{"formula": "Ru2Al3", "sg": "I4/mmm", "case": "free-standing 2.86 nm thick (001) film, 20 atomic layers, both faces Al-terminated and cut 1.26 Å above the next Ru layer, 300 K, current along [010], by projection on atomic spheres", "xc": "r2SCAN", "percentage of ballistic conductance due to states more than 75% localized within 5 Å of the surface [%]": 22}
{"formula": "NTi", "sg": "Fm-3m", "case": "freestanding (100) thin film (t = 5.08 nm), decomposed using atomic-sphere projections, conduction along [011] at 300 K, film of 24 atomic planes", "xc": "r2SCAN", "percentage of ballistic conductance due to states more than 75% localized within 5 Å of the surface [%]": 0.0}
{"formula": "AsNb", "sg": "I4_1md", "case": "freestanding (001) thin film (t = 2.95 nm), 20 atomic planes, asymmetric terminations, upper face ending in Nb and carrying ordered H adatoms at a coverage of 8.3 nm⁻², 300 K, in-plane transport along the less conducting <100> axis, site-projected within atomic spheres", "xc": "r2SCAN", "remark": "magnetic here, unlike the bulk, perhaps spuriously; its moments are unsure; functionals differ widely on its moments; not relaxed again in its lowest spin state; another spin state competes", "percentage of ballistic conductance due to states more than 75% localized within 5 Å of the surface [%]": 40}
{"formula": "Al2Au", "sg": "Fm-3m", "case": "freestanding (100) thin film (t = 2.9 nm), 19-atomic-layer slab, Al termination on both surfaces, 300 K, current ∥ [011], atomic-sphere projection", "xc": "r2SCAN", "percentage of ballistic conductance due to states more than 75% localized within 5 Å of the surface [%]": 15}
{"formula": "Pt2Si", "sg": "I4/mmm", "case": "freestanding (101) thin film (t = 2.96 nm), 27 atomic layers, Pt termination top and bottom, bulk-truncated d_12(Pt–Si) = 0.82 Å, 300 K, I ∥ [010], site-projected within atomic spheres", "xc": "r2SCAN", "percentage of ballistic conductance due to states more than 75% localized within 5 Å of the surface [%]": 0.0}